Within PBEsol on HSE06 geometries, F on O's site next to N on O's site in MgO (Fm-3m) (charge +1, spin 1/2, about C2 symmetry, nucleus: Mg with 5 O at 2.05 to 2.11 Å and 1 N at 2.17 Å, 2.17 Å from the atom with the most spin, mean of 2 alike) (remark: the isotropic part lacks core polarization) is found to have an isotropic ²⁵Mg hyperfine coupling a of -2.99 MHz and an axial ²⁵Mg hyperfine coupling b (A∥ = a + 2b) of -1.49 MHz.